At the r2SCAN+rVV10 level, the reaction HfCp(OMe)3 → C8H13HfO3* + H* (by C-H scission; HfCp(OMe)3 = (cyclopentadienyl)trimethoxohafnium) at a full inhibitor layer of bis(dimethylamino)dimethylsilane (bound by SiMe2(NMe2)2 → SiC4H12N* + C2H6N*; 1.3 per nm²) on bare W(110) (1.48 nm² cell) (remark: not checked against measurements) shows a transition-state energy (relative to the separated reactants) of 0.76 eV, an activation barrier (from the adsorbed state) of 1.42 eV, a shift of the transition-state energy by the inhibitor (inhibited less uninhibited surface, each at its best site) of 4.06 eV and a reaction energy (from the separated reactants to the adsorbed products) of -0.14 eV. According to RPBE//rev-vdW-DF2, CH3NHCCH2 adsorbed on the Ni(111) surface (remark: the same calculation in rev-vdW-DF2 missed its lab check) has a formation energy (against CH4(g), NH3(g) and H2(g)) of 4.25 eV. At the PBEsol (partly with r2SCAN force constants) + T-matrix and Boltzmann transport level, Ta replacing B in zinc-blende BP in F-43m, #216 (neutral, 2 unpaired electrons, 1e20 defects/cm³) (remark: the same calculation in r2SCAN missed its lab check; leaves out scattering by the defect's spin or reorientation; from a small supercell, whose images affect the defect strongly) shows a mean phonon-defect scattering rate from the force-constant change alone (1.5 THz) of 0.27 ns⁻¹, a mean phonon-defect scattering rate from the force-constant change alone (2 THz) of 0.90 ns⁻¹, a mean phonon-defect scattering rate from the force-constant change alone (3 THz) of 5.6 ns⁻¹, a mean phonon-defect scattering rate from the force-constant change alone (4 THz) of 34 ns⁻¹, a mean phonon-defect scattering rate from the force-constant change alone (6 THz) of 220 ns⁻¹ and a mean phonon-defect scattering rate from the force-constant change alone (8 THz) of 180 ns⁻¹. At the r2SCAN+rVV10 level, one NO molecule in Si32P4O74 model of phosphosilicate glass with one phosphorus atom per eight silicon atoms (at one cell's lowest site, centred 3.12 Å from the nearest atom of the undisturbed glass, closest contact O to O 3.08 Å) (remark: not checked against measurements; the glass is a bond-switching model; the search can miss sites where the gas takes an electron or reacts) shows a solution energy (from the free gas, negative if bound) of -0.40 eV and a zero-point correction to the solution energy of 0.02 eV. At the ωB97M-V/SMD//B3LYP-D4 level, the attack of NH3(aq) that breaks the Si–N bond of SiF3-NHSiH3 (a cluster representing silicon nitride) (3 further explicit waters, etchant at 1 mol/L, associative path) (remark: this method missed its lab check) shows a Gibbs energy of the reactant complex relative to the separated reactants (25 °C) of 46.6 kJ/mol, a Gibbs energy of the first intermediate relative to the separated reactants (adduct, 25 °C) of -35.2 kJ/mol, a Gibbs energy of the second transition state relative to the separated reactants (H transfer, 25 °C) of 2.2 kJ/mol, a Gibbs energy of the second intermediate relative to the separated reactants (adduct, 25 °C) of -16.0 kJ/mol, a Gibbs energy of the third transition state relative to the separated reactants (Si-N forms, 25 °C) of 13.7 kJ/mol and a Gibbs energy of the third intermediate relative to the separated reactants (adduct, 25 °C) of -38.8 kJ/mol. At the r2SCAN+rVV10 level, the Pt(001)/P4mm-PbTiO3(001)/Pt(001) junction in short circuit (17 cation planes thick, ending in PbO, fcc Pt strained to fit the film, single domain, with Ba in place of all the outermost cations at its top interface, polarized away from the top interface) (remark: not checked against measurements; an interface reacted) shows an out-of-plane zero-field polarization of the structure in the film's middle of 85.2 μC/cm², an electric displacement field in the film's middle of 84.1 μC/cm² and an out-of-plane strain in the film's middle (relative to the bulk at the same in-plane lattice) of -0.7 %. At the B2GP-PLYP-D3(BJ)//ωB97X-D3(BJ) level, the gas-phase dissociative ionization e⁻ + CF3CH2I → CH2ICF2⁺ + F + 2 e⁻ (parent molecule: 1,1,1-trifluoro-2-iodoethane) (remark: this method's mean absolute error is over its lab check's limit) shows a thermochemical threshold energy at 0 K of 12.83 eV. According to detailed balance with unit sticking on optB88-vdW//rev-vdW-DF2, C2H4 adsorbed on the Mo(111) surface (remark: the same calculation in rev-vdW-DF2 missed its lab check on binding energies) has a log10 of the desorption rate constant in s⁻¹ (200 °C) of 0.9, a log10 of the desorption rate constant in s⁻¹ (300 °C) of 3.6 and a log10 of the desorption rate constant in s⁻¹ (400 °C) of 5.5.